Simulation summary

Compound  Symmetry  Case  Method  Result
Ta3AlC2  P63/mmc  +1% uniaxial strain parallel to [0001]  rev-vdW-DF2  electronic DOS in a window of about ±0.4 eV centered on the Fermi energy 0.191 states/eV per atom
Au7In3Sn2Bi3  P3m1  -1% (0001) biaxial strain  GGA-PBE  electronic DOS in a window of about ±0.4 eV centered on the Fermi energy 0.428 states/eV per atom; strain energy 0.651 meV/atom; direction-averaged in-plane stress σip (positive for tension) -0.178 GPa
Ru5Ni3Ge4  Pmm2  -  GGA-PBEsol  electronic DOS in a window of about ±0.4 eV centered on the Fermi energy 0.910 states/eV per atom
TaNbAl6  C2/m  +1.6% uniaxial strain parallel to [001]  r²SCAN  electronic DOS in a window of about ±0.4 eV centered on the Fermi energy 0.142 states/eV per atom; strain energy 3.286 meV/atom; uniaxial tensile stress (negative in compression) 4.193 GPa